DFT results

GaO2H(100) [Pnma]/cadmium selenide (110) [F-43m]
functional: r2SCAN+rVV10
work of separation per unit area: 0.587 J/m2
closest atomic contact across the interface: 2.33 angstrom
interface dipole Δ: 0.0258 eV

germanium(110)–Hf5Si3 interface
functional: DFT (r2SCAN)
interfacial energy γ: 0.256 J/m2

tungsten ditelluride (001) [Pmn2_1]/bismuth indate (010) [Pna2_1]
functional: r2SCAN+rVV10
remark: this method failed a lab check: work of separation
work of separation per unit area: 0.424 J/m2

indium phosphide (110)–iridium interface
functional: DFT (r2SCAN)
interfacial energy γ: 0.787 J/m2

Fm-3m ScAs(100) on P-6m2 WC(10-10)
functional: r2SCAN+rVV10
work of separation per unit area: 1.99 J/m2
closest atomic contact across the interface: 2.02 angstrom
contact potential difference Φ(film) − Φ(substrate): -1.13 eV

Pt3Sn(111) on Sr-ended SrSnO3(010) (orthorhombic perovskite structure)
functional: r2SCAN+rVV10 with HSE06 band edges
electron Schottky barrier: 0.958 eV

InGaP2(001)–ytterbium interface
functional: r2SCAN with HSE06 band edges
remark: this method failed a lab check: a barrier's change between two contacts on one III–V crystal; this method failed a lab check: a barrier's change between two nitrides or other such compounds on Si or Ge
electron Schottky barrier: 0.291 eV
hole Schottky barrier: 1.44 eV

ZnSe0.625Te0.375/AlAs0.125P0.25Sb0.625 on InP(110)
functional: HSE06 + spin-orbit coupling
valence band offset (first layer relative to the second layer): -0.620 eV
calculated energy gap of the first layer: 1.74 eV
calculated energy gap of the second layer: 1.34 eV

calcium sulfide (100) [Fm-3m]/silicon(110) [Fd-3m] heterointerface, fit 2
functional: r2SCAN+rVV10 with HSE06 band edges
valence band offset (film relative to the substrate): -2.19 eV
conduction band offset (film relative to the substrate): 0.0876 eV

Fm-3m Ba2MgWO6(110) on F-43m GaAs(110)
functional: r2SCAN+rVV10 with HSE06 band edges
valence band offset (film relative to the substrate): -3.21 eV
conduction band offset (film relative to the substrate): -0.225 eV

Ca4Bi2O(001) [I4/mmm]/Ca3BiN(100) [Pm-3m]
functional: r2SCAN+rVV10
work of separation per unit area: 1.08 J/m2
closest atomic contact across the interface: 2.22 angstrom
interface dipole Δ: 0.578 eV

antimony trisulfide (101) [Pnma] covered by cobalt disilicide (110) [Fm-3m]
functional: r2SCAN+rVV10 with HSE06 band edges
remark: this method failed a lab check: a barrier's change between two metals on one substrate
electron Schottky barrier: 1.10 eV
hole Schottky barrier: 0.684 eV

R-3m KYS2(0001) on Fd-3m Si(110), fit 2
functional: r2SCAN+rVV10
work of separation per unit area: 0.345 J/m2
closest atomic contact across the interface: 3.35 angstrom
interface dipole Δ: -3.00 eV

SiTe (space group Cmc21)
functional: HSE06 with spin-orbit coupling where it matters, over all directions
me*: 0.26 m_e

Hf5P2Te4 in bilayer form
functional: r2SCAN+rVV10
remark: this method failed a lab check: work of separation
separation energy per unit area: 0.375 J/m2

La3AlO6 (space group Cmc21)
functional: r2SCAN+rVV10
work of adhesion to Ag(111) (r2SCAN+rVV10): 0.72 J/m2
interface energy with Ag(111) (r2SCAN+rVV10): 1.52 J/m2
r2SCAN+rVV10 wetting ratio with Ag(111): 0.30